Cu2SiTe4 (I-42m), I substituting for Te, 12.5% I / LDA / density of states within about 0.4 eV of the Fermi level 0.585 states/eV per atom
MgPb2Sn2S5 (R3m, #160), (11-20) surface, 6.0 Å thick layer / HSE06 / computed band gap 1.02 eV
Ca3Zn2Ga9 (C2/m), Ta substituting for Ca (12-fold site), 1 in 6 / optB88-vdW / density of states within about 0.4 eV of the Fermi level 0.329 states/eV per atom
MnPtSe4 (C2/m), V substituting for Mn, 1 in 6 / vdW-DF2 (remark: not the ground state; doubtful: the moment doesn't fit the electron count, so bands are partly filled on this k-mesh) / net spin moment of the cell 16.34 μB / largest spin moment on one atom 3.089 μB
Zr2GaN (R3m, #160), (11-20) surface, 4.8 Å thick layer / r2SCAN / work function 3.34 eV
TiCo3Al2 (Cmmm, #65), (0 1 0) surface, 18.3 Å thick layer / r2SCAN / density of states within about 0.2 eV of the Fermi level 0.442 states/eV per atom / spin polarisation near the Fermi level 22.88 % / largest spin moment on one atom 0.798 μB
ZrFe2Sn (Fm-3m) / B1WC / median energy of the optical transitions 3.542 eV
GaB5N6 (P-62m, #189) / HSE06 / mean electron mass 0.94 m_e
Sr2CaBN3 (P4/mmm, #123), (1 1 0) surface, 10.4 Å thick layer / rev-vdW-DF2 / computed band gap 0.98 eV
V3SnGe5 (C2) / r2SCAN / volume 15.3 Å³/atom
Nb2WAlC2 (P3m1, #156), W-site Mo (3-fold site), 1 in every 8 substituted / PBEsol (remark: doubtful: the cell may not be fully relaxed) / density of states within about 0.4 eV of the Fermi level 0.413 states/eV per atom
Sc3AlO (Pm-3m, #221), Al-site Ga, 1 in every 8 substituted / r2SCAN / substitution energy -0.36 eV